- CuAu-ordered GaP₀.₅As₀.₅ (space group P-4m2): RPBE (remark: without LO-TO splitting) highest optical phonon frequency at Γ 323 cm^-1
- LuLaPCl (space group R3m): SevenNet-0 (machine-learned potential) (remark: without LO-TO splitting) highest optical phonon frequency at Γ 302 cm^-1